r²SCAN+rVV10 run on slab of Si(111) whose top-layer atoms are each capped with one H, etch step (*Si)GeI3 + H2O(g) → *SiH + GeI3(OH)(g) (H2O breaking the last Ge-Si back bond), simulation box with 1.15 nm² in-plane area finished: r(Si–H) (newly formed bond, product) = 1.50 Å